Computed values

compound  symmetry  method  volume per atom [Å^3/atom]
trigonal ordered Sn₀.₁₂₅Si₀.₈₇₅  P3m1  MACE-MPA-0 (machine-learned potential)  22
Cu2ScGaO4  Imm2  r2SCAN meta-GGA  12